Task: estimate the r²SCAN+U result for Pu<sub>6</sub>VO<sub>12</sub> [P-1, No. 2].
Answer: magnetic moment at the V site 1.59 Bohr magnetons